Calculated properties

formula & symmetry & system & theory & remark & result \\
\hline
Ag3Sb & Pmm2 & - & DFT-PBEsol & - & electronic density of states near the Fermi level (within about 0.4 eV) 0.288 states/eV per atom \\
half-Heusler BiLuPt & - & V_{Lu}^× center, calculated in a cell of 24 atoms & DFT (LDA) & - & electronic density of states near the Fermi level (within about 0.4 eV) 0.337 states/eV per atom \\
PtAu & P4/mmm & - & DFT-PBE & doubtful & electronic density of states near the Fermi level (within about 0.4 eV) 0.791 states/eV per atom \\
MoSe2TaTe2 & P-6m2 & - & DFT-PBE & doubtful & electronic density of states near the Fermi level (within about 0.4 eV) 0.515 states/eV per atom \\
Ag3Sn & P-6m2 & Bi_{Sn} center, with 11.1% bismuth & r2SCAN+D3(BJ) & - & electronic density of states near the Fermi level (within about 0.4 eV) 0.313 states/eV per atom \\
Ag4CsSe3 & P4/mmm & - & DFT-PBEsol & - & electronic density of states near the Fermi level (within about 0.4 eV) 0.380 states/eV per atom \\
Ge2LaPd2 & I4/mmm & - & DFT (r2SCAN) & - & electronic density of states near the Fermi level (within about 0.4 eV) 0.533 states/eV per atom \\
S4VW & P-6m2 & Vac_{W}^× center, calculated in a cell of 24 atoms & DFT (LDA) & - & electronic density of states near the Fermi level (within about 0.4 eV) 0.706 states/eV per atom; total magnetic moment per cell 0.003 μ_B; largest single-site spin moment (m_max) 0.001 μ_B \\